First-principles data

* 1L GeSe in contact with AuIn2(111): r2SCAN+rVV10 unrelaxed work of separation 0.596 J/m², spacing 2.76 Å, work function of the contact 4.22 eV, change of vacuum level on adding the sheet -0.0208 eV
* β-TeO3(11-20) with a rhombohedral GaF3(11-20) overlayer: r2SCAN+rVV10 work of separation 2.28 J/m², shortest distance across 1.86 Å, interface dipole 0.208 eV